r2SCAN+rVV10 run on Ba3Mn2O5 (Immm), on the lattice of Ba3Cu2O5 finished: near-Fermi-level density of states (DOS, window half-width ≈ 0.2 eV) = 0.133 states/eV per atom, spin polarization P close to the Fermi level = 13.14 %, maximum site-projected spin moment = 3.219 μB
WC run on LiSrZnF6 (P312), (0001)-plane biaxial strain: +0.75% finished: near-Fermi-level density of states (DOS, window half-width ≈ 0.2 eV) = 1.066 states/eV per atom, total energy per atom referenced to zero strain = 0.130 meV/atom, mean in-plane stress σ_∥ (positive = tensile) = 0.543 GPa
DFT (PBEsol) run on K2ZrRuO6 (Amm2) finished: compression modulus = 59 GPa
DFT (PBEsol) run on Sc2ZnGeN4 (I-4) finished: elastic constant C33 = 190.8 GPa, elastic constant C44 = 83.83 GPa, Hill-averaged Poisson ratio = 0.351, polycrystalline longitudinal elastic wave velocity v_l = 7.030 km s⁻¹, aggregate shear-wave velocity V_S = 3.368 km s⁻¹, Debye temperature from elastic constants = 483.0 K
HSE06 hybrid DFT run on yttrium orthoaluminate (P21/m) finished: ΔH_f = -3.44 eV/atom; vs expt.: YAlO3 (perovskite, Pnma): formation enthalpy = -1813.4 kJ/mol (298 K)
MS-PBEl run on Ga2AlSbAs2 (Cm) finished: conduction-band effective mass = 0.06 m0
PET-OMAD-S (machine-learned potential) run on TiIn3N4 (Pm) finished: atomic volume = 14.7 Å³ per atom
BEEF-vdW run on W2Ge (P-3m1) finished: ΔH_f = 0.35 eV/atom
HSE06 hybrid DFT run on Ru5Ni (P-6m2) finished: lowest zone-centre optic mode frequency (negative when imaginary) = 83.56 cm-1
HSE06 hybrid DFT run on Cu2O (P43212) (remark: doubtful: it includes the strain energy of another functional's geometry) finished: ΔH_f = -0.35 eV/atom; vs expt.: Cu2O (Pn-3m): formation enthalpy = -173.1 kJ/mol (298.15 K)
DFT (PBEsol) run on CdSnF6 (P312), in the MgSnF6 lattice finished: calculated smallest direct gap = 4.182 eV
PET-OMAD-S+D3(BJ) (machine-learned potential) run on InGaAlP3 (C2221) finished: atomic volume = 21.2 Å³ per atom